At the r2SCAN+rVV10 level, tetragonal Cs₃Mg₂Cl₇(001) in #139 shows a surface energy γ of 0.14 J/m².
At the GGA-PBEsol level, monoclinic ScZr₅N₄(401) in #12 shows a surface energy γ of 2.07 J/m².
According to r²SCAN, tetragonal Nb₅Si₃(100) in #140 has a surface energy γ of 2.66 J/m².
At the r²SCAN level, orthorhombic BaSr₃Ti₄O₁₂(100) in #25 shows a surface energy γ of 1.23 J/m².
At the r²SCAN level, rhombohedral Ti₈C₃N₂(01-15) in #166 shows a surface energy γ of 2.52 J/m².
According to r²SCAN, orthorhombic LiHf₂N₃(103) in #71 has a surface energy γ of 1.39 J/m².
According to r²SCAN, the (30-31) surface of LaIr5 in P6/mmm (remark: perhaps lowered by a distortion) has a surface energy γ of 1.83 J/m².
According to r²SCAN, orthorhombic CaHoGaO₄(301) in #62 has a surface energy γ of 1.19 J/m².
According to r²SCAN, orthorhombic Cs₂MnS₂(110) in #72 has a surface energy γ of 0.18 J/m².
At the r2SCAN+rVV10 level, the (100) surface of Y2Sc2O in P4/mmm shows a surface energy γ of 1.23 J/m².
At the r²SCAN level, rhombohedral Li₄Mg(01-15) in #166 shows a surface energy γ of 0.56 J/m².
According to GGA-PBEsol, the (101) surface of ZrNb5C5 in C2/m has a surface energy γ of 2.05 J/m².